First-principles data

hybrid DFT (HSE06) run on AgGaTe2 (space group P21/c), (010) surface, 4.1 Å film finished: IP = 5.93 eV
r2SCAN+SOC run on TlInF3(110) surface (space group C2/m), slab thickness = 16.7 Å finished: IP = 5.94 eV
hybrid DFT (HSE06) run on Sc2CrF8(110) surface (space group C2/m), slab thickness = 10.2 Å finished: IP = 7.31 eV
LAK run on AgSnSb(110) surface (space group F-43m), slab thickness = 7.1 Å finished: IP = 4.28 eV
BEEF-vdW run on Cd2ZnS2Te (space group Cm), (010) surface, 4.1 Å film finished: IP = 6.03 eV
DFT (LDA) run on InGaTe2 (space group P3m1), sheet, 2 layers (remark: doubtful) finished: IP = 5.18 eV
r2SCAN+rVV10 run on CoCl3 (space group P-31m), sheet, 4 layers finished: IP = 7.10 eV
hybrid DFT (HSE06) run on HNiOCl (space group R3m), (010) surface, 6.5 Å film finished: IP = 7.63 eV